Calculated properties

DD-RSH-CAM run on MgZnSe2 (space group P-4m2), interstitial As, an ordered alloy finished: distance from the As atom to its nearest neighbour, Zn (charge +1) = 2.38 Å, distance from the As atom to its nearest neighbour, Se (charge 0) = 2.35 Å, distance from the As atom to its nearest neighbour, Zn (charge -1) = 2.35 Å